{"formula": "Ni", "sg": "Fm-3m, no. 225", "case": "large single-layer 2D island on the (100) terrace, unreconstructed, Wulff shape at 0 K from the step along [010] and the step along [011]", "xc": "PBEsol", "remark": "the same calculation in r2SCAN+rVV10 missed its lab check", "island aspect ratio (maximum width/minimum width)": 1.35, "L_step/L_total for island edges along [010] [%]": 6, "L_step/L_total for island edges along [011] [%]": 94}